Calculated properties

Crystal, Functional, Remark, Volume per cation [Å³], Energy above the bulk wurtzite phase (P63mc) [meV per cation]
bulk layered hexagonal (P63/mmc) GaN, r2SCAN+rVV10, not checked against measurements, 22.32, 491.3